At the r2SCAN+DMFT at 600 K with a fixed double counting, paramagnetic, with an assumed rate for phonons level, Mn3Ru (Cmcm) shows a resistivity at 600 K by DMFT of 102 μΩ cm and a Seebeck coefficient at 600 K by DMFT of -1.5 μV/K.
At the r2SCAN+U, quasi-harmonic to first order level, Na4ZnO3 (Cc) shows a mean linear thermal expansion at 300 K by r2SCAN+U of 17.1 10⁻⁶/K, a mean linear thermal expansion from 300 to 1000 K by r2SCAN+U of 19.1 10⁻⁶/K, a mean Grüneisen parameter at 300 K by r2SCAN+U of 1.05 and a thermal pressure coefficient at 300 K by r2SCAN+U of 2.53 MPa/K.
At the Boltzmann equation in r2SCAN+U+rVV10 level, VB2O4 (C2/c) (remark: without scattering by spins) shows a lattice thermal conductivity in its worst direction at 300 K by the Boltzmann equation in r2SCAN+U of 38.59 W/(m K), a ratio of the best direction's lattice thermal conductivity to the worst's at 300 K by the Boltzmann equation in r2SCAN+U of 1.42, a mean lattice thermal conductivity at 300 K by the Boltzmann equation in r2SCAN+U of 45.70 W/(m K) and a mean lattice thermal conductivity in r2SCAN+U with dispersion forces at 300 K in grains of 50 nm of 18.10 W/(m K).
At the r2SCAN meta-GGA level, Nb2PdAl3 (P6_3/mmc) shows a plasma energy in r2SCAN of 2.86 eV, a resistivity at 300 K of a square wire 8 nm wide in r2SCAN of 25.2 μΩ cm, a phonon-limited resistivity at 77 K by Ziman's formula of 1.99 μΩ cm, a Drude lifetime of the electrons at 300 K in r2SCAN of 35.4 fs, a rise of the phonon-limited resistivity with temperature at 300 K in r2SCAN of 0.386 % per K and a ratio of the highest to the lowest resistivity by direction in r2SCAN of 3.94.